We ran HSE06 on Ba2AlVO6 (Pmm2) (on the lattice of Ba2FeVO6) and found that its calculated VBM–CBM gap is 1.59 eV.
When Mg₅Ag₃ (Amm2) is calculated with PBEsol, the ΔE_f is -0.14 eV per atom.